Calculated properties

formula, symmetry, theory, result
S2Sc2Te, Immm, r2SCAN and r2SCAN+rVV10, electronic permittivity 8.85; ionic permittivity 10.3; refractive index 2.97; birefringence 0.484; reflectance below the gap 0.247; electronic polarisability 21.4 Å³ per formula unit
Ba3Cl2Er2O5, I4/mmm, HSE06 hybrid DFT, electronic permittivity 3.49; refractive index 1.87; birefringence 0.012; reflectance below the gap 0.091; electronic polarisability 25.8 Å³ per formula unit